Simulation summary

Within GGA-PBEsol, Zr2PtNiGe2 (P-4m2) is found to have a bulk modulus B of 154 GPa.